{"compound": "InGaZnO4 (amorphous)", "system": "Ga atom (bonded to 4 O; 3.98 Å from the defect) at an O vacancy (charge 0; the missing O was bonded to 3 In and 1 Ga; nearest metals Ga at 1.8 Å, In at 2.0 Å, In at 2.3 Å, In at 2.6 Å and Ga at 3.6 Å)", "method": "r2SCAN", "remark": "such values missed their lab check; a learned potential made the glass; it may ionize in a larger cell", "⁷¹Ga quadrupolar coupling constant C_Q [MHz]": 15.1, "electric-field-gradient (EFG) asymmetry η": 0.89}